Calculated properties

rhodium silicide [Pnma, orthorhombic], P on Si's site near Si on Rh's site | r2SCAN + defect scattering theory (remark: not checked against measurements; only the initial slope, as a whole at.% may add far less) | orientationally averaged specific residual resistivity (dilute limit): 221 μΩ cm per at.% | a-axis residual resistivity per atomic percent in the dilute limit: 501 μΩ cm per at.% | dilute-limit defect resistivity per at.% for current along b: 55.8 μΩ cm per at.% | specific residual resistivity along the c axis (dilute limit): 106 μΩ cm per at.%
Al6Re [Cmcm], interstitial N next to a vacancy of Al, vacancy on the 8e Al site, in a hole beside the vacant site | r2SCAN + defect scattering theory (remark: not checked against measurements; only the initial slope, as a whole at.% may add far less; another form may be the real one) | orientationally averaged specific residual resistivity (dilute limit): 95.4 μΩ cm per at.% | a-axis residual resistivity per atomic percent in the dilute limit: 145 μΩ cm per at.% | dilute-limit defect resistivity per at.% for current along b: 75.1 μΩ cm per at.% | specific residual resistivity along the c axis (dilute limit): 66.4 μΩ cm per at.%